formula & symmetry & method & result & lab value \\
\hline
cubic PbTiO3 & Pm-3m & hybrid DFT (HSE06) & calculated minimum direct energy gap 2.73 eV & - \\
Ga$_2$O$_3$ & P$\bar{3}$m1, trigonal & hybrid DFT (HSE06) & calculated minimum direct energy gap 4.52 eV; crystallographic density D$_x$ 5.53 g/cm³; ΔE vs. competing phases 174 meV atom⁻¹ & Ga2O3 (corundum, R-3c): density 6.44 g/cm³ (calculated from unit cell); Ga2O3 (β, C2/m): smallest direct gap 4.9 eV (ARPES) \\
AlF$_5$Mg & C2/c, monoclinic & r²SCAN+rVV10 & calculated minimum direct energy gap 7.94 eV & - \\
Cl$_6$CuPa & R3, rhombohedral & hybrid DFT (HSE06) & calculated minimum direct energy gap 2.43 eV & - \\